{"compound": "AgLaSrTeS2", "space_group": "Cmcm", "method": "r2SCAN+rVV10", "EFG tensor eigenvalue Vzz for S [×10²¹ V/m²]": 5.35, "EFG asymmetry parameter η at the S site": 0.20, "size of the S NMR quadrupolar coupling CQ [MHz]": 8.97, "highest zero-field quadrupole resonance frequency of the S nuclei [MHz]": 4.51}
{"compound": "IrRuO4", "space_group": "Cmmm", "method": "r²SCAN", "EFG tensor eigenvalue Vzz for Ru [×10²¹ V/m²]": 13.0, "EFG asymmetry parameter η at the Ru site": 0.98, "size of the Ru NMR quadrupolar coupling CQ [MHz]": 144, "highest zero-field quadrupole resonance frequency of the Ru nuclei [MHz]": 38.2}
{"compound": "trirutile Ta2CrO6", "space_group": "P42/mnm", "method": "r2SCAN+U", "EFG tensor eigenvalue Vzz for Cr [×10²¹ V/m²]": -5.41, "EFG asymmetry parameter η at the Cr site": 0.35, "size of the Cr NMR quadrupolar coupling CQ [MHz]": 19.6, "highest zero-field quadrupole resonance frequency of the Cr nuclei [MHz]": 10.0, "EFG tensor eigenvalue Vzz for Ta [×10²¹ V/m²]": -11.1, "EFG asymmetry parameter η at the Ta site": 0.59}
{"compound": "In5Zn3Sr2", "space_group": "P-4m2", "method": "r²SCAN", "EFG tensor eigenvalue Vzz for Sr [×10²¹ V/m²]": 2.53, "EFG asymmetry parameter η at the Sr site": 0.32, "size of the Sr NMR quadrupolar coupling CQ [MHz]": 18.6, "highest zero-field quadrupole resonance frequency of the Sr nuclei [MHz]": 3.08}